DFT (r2SCAN) predicts that Hf4PtGa [P4/mcc, no. 124] has a Ga 4p orbital occupancy per atom of 2.5 and a centre of gravity of the occupied Ga 4p states with respect to the Fermi energy of -2.51 eV.
DFT (r2SCAN) gives TcAuAl2 [P4/mmm, no. 123] a Re εr at 633 nm wavelength of 0.97 and an imaginary part of the relative permittivity at 633 nm of 19.
DFT (r2SCAN) gives Mg8Rh2Ag [C2/m] a 4d-projected local density of states at the Fermi level per eV per rhodium atom of 0.29 and a 4d-projected local density of states at the Fermi level per eV per silver atom of 0.030.
DFT (r2SCAN) gives VPd6Bi [P4/mmm, no. 123] a density of electronic states at εF of 0.56 per eV per atom.
r²SCAN+rVV10 predicts that TlPdPS4 [I4/mcm, no. 140] has a S quadrupolar coupling constant CQ (absolute value) of 24.2 MHz and a highest S NQR frequency of 13.5 MHz.
r²SCAN+rVV10 predicts that Li3PaV2Te6 [C2/m, no. 12] has a separation of the two highest valence bands in the VBM spin channel of 0.01 eV.
r²SCAN+U shifted to the HSE06 gap predicts that Li2FeGaO4 [P2/m, no. 10] has a refractive index at 589 nm normal to the ab plane of 1.92, a RI at 589 nm (along a) of 2.05 and a refractive index for 589 nm light polarised parallel to the b-axis of 2.06.
DFT (r2SCAN) gives CaCu5In7 [Imm2, no. 44] a Re εr at 633 nm wavelength of -21 and an imaginary part of the relative permittivity at 633 nm of 29.
r²SCAN + SOC gives Li2P2S6 [C2/m, no. 12] a VB spin splitting of 0.00 meV, a linear-in-k valence-band spin-splitting parameter of 0.00 eV Å, a SOC-induced conduction-band spin splitting of 0.00 meV and a conduction band spin splitting parameter αc of 0.00 eV Å.
DFT (r2SCAN) gives Na3(CO3)F [R-3c, no. 167] a mean atomic volume of 11.2 Å³/atom.
r²SCAN+rVV10 gives Li2Al2Te3Se [C2, no. 5] a mean atomic volume of 27.8 Å³/atom.
r²SCAN+rVV10 predicts that CsGdCdSe3 [Cmcm, no. 63] has a mh* along a of 0.42 m₀, a hole mass parallel to the c-axis of 2.1 m₀ and a hole effective mass along b of 3.1 m₀.
DFT (r2SCAN) gives the 193Ir nuclear gamma resonance (NGR) spectrum of Ca7IrN6 [Ibam, no. 72] a δ(Ir) relative to metallic Ir of 1.21 mm/s.
r²SCAN+rVV10 predicts that Ba2MnZrTe5 [Cmc2_1, no. 36] has a largest magnetic moment from the spin density integrated over an atomic sphere of 4.23 μB and a ΔE (lowest non-altermagnetic order minus lowest altermagnetic order) of -22 meV per magnetic atom.
DFT (r2SCAN) predicts that Y5Mg4Zr [P4/mmm] has a density of electronic states at εF of 0.79 per eV per atom.
r²SCAN+rVV10 gives RbK5Br6 [C2/m, no. 12] a computed electronic band gap of 5.00 eV.
hybrid DFT (HSE06) predicts that CeAc2UO8 [P2/m, no. 10] has a computed direct band gap of 3.33 eV, a computed band gap including spin-orbit coupling of 2.96 eV and a computed Eg^dir (with SOC) of 3.14 eV.
DFT (r2SCAN) predicts that FeNi2PdPt [P2_1/m, no. 11] has a site-resolved magnetic moment (Fe) of 3.27 μB, a site-resolved magnetic moment (Pd) of 0.31 μB and a site-resolved magnetic moment (Pt) of 0.35 μB.
r²SCAN+rVV10 gives AuSn2Te [R-3m, no. 166] a Re εr at 633 nm wavelength of -24 and an imaginary part of the relative permittivity at 633 nm of 26.
DFT (r2SCAN) predicts that LaRuCu [Imma, no. 74] has a reflectance at a wavelength of 450 nm of 58 %, a reflectance at a wavelength of 550 nm of 56 %, a reflectance at a wavelength of 633 nm of 59 % and a reflectance at a wavelength of 650 nm of 60 %.
r²SCAN+U shifted to the HSE06 gap gives Li2RaMnV2O8 [P-3, no. 147] a photon energy at which the direct absorption coefficient reaches 1 μm⁻¹ of 3.82 eV, a computed optical absorption onset relative to Eg of 0.00 eV, a photon energy at which the direct absorption coefficient reaches 10 μm⁻¹ of 3.93 eV, an α_direct at λ = 589 nm of 0.00 per μm and an ideal solar cell efficiency for a 0.5 μm thick absorber with direct absorption only of 0.2 %.
DFT (r2SCAN) predicts that Sr6In5Al [Cmmm, no. 65] has a shortest Sr–Al bond length of 3.47 angstrom and a shortest Sr–In bond length of 3.48 angstrom.
r²SCAN+rVV10 predicts that Y4InTe3 [Cmmm, no. 65] has a shortest Y–In bond length of 2.99 angstrom and a shortest Y–Te bond length of 3.09 angstrom.
DFT (r2SCAN) gives Ti6RhIr [Cmmm, no. 65] a 3d-projected local density of states at the Fermi level per eV per titanium atom of 0.58, a 4d-projected local density of states at the Fermi level per eV per rhodium atom of 0.19 and a 5d-projected local density of states at the Fermi level per eV per iridium atom of 0.14.
DFT (r2SCAN) gives Ag2Zn [I4/mmm, no. 139] an ωp of 8.91 eV, a Fermi velocity vF (rms) of 13.9 ×10⁵ m/s, a bulk resistivity × electron mean free path of 8.82 ×10⁻¹⁶ Ω m², a minimum plasma energy ħω_p of 8.12 eV, a largest principal value of ωp of 9.28 eV and a resistivity scaling figure of merit ρλ for the best axis of 8.18 ×10⁻¹⁶ Ω m².
DFT (r2SCAN) gives Li3AgCl4 [Pmn2_1, no. 31] a hole mass parallel to the c-axis of 1.9 m₀ and a mh* along a of 6.8 m₀.
DFT (r2SCAN) predicts that Ti2NbGe2 [P4/mbm, no. 127] has an Im ε_inter at ħω = 3 eV of 15 and an Im ε_inter at ħω = 5 eV of 10.
DFT (r2SCAN) predicts that HoZnPO [R-3m, no. 166] has a mean atomic volume of 16.1 Å³/atom.
r²SCAN+rVV10 shifted to the HSE06 gap gives C8H7CuF3N4O4S [Cc, no. 9] a refractive index n (λ → ∞) of 1.64, a clamped-ion dielectric permittivity ε(∞) of 2.69, a real part of the complex refractive index at 589 nm of 1.66, a static electronic birefringence of 0.083, a 589 nm birefringence of 0.084 and an Abbe coefficient of 42.
DFT (r2SCAN) gives RhPt4Cu4 [I4/mmm, no. 139] a mean atomic volume of 13.6 Å³/atom.
DFT (r2SCAN) predicts that Fe2ZnC [R-3m] has a shortest Fe–C bond length of 1.91 angstrom and a shortest Fe–Zn bond length of 2.64 angstrom.
DFT (r2SCAN) predicts that Cs3KCd2Pb2 [Pm, no. 6] has an electron DOS mass mde of 0.97 m₀, an effective density of states at the conduction band edge at 300 K of 2.4e+19 cm⁻³, an energy separation between the two lowest conduction bands of 0.19 eV, a mh* of 2.2 m₀, a hole density-of-states effective mass of 6.6 m₀ and an effective density of states in the valence band at 300 K of 4.2e+20 cm⁻³.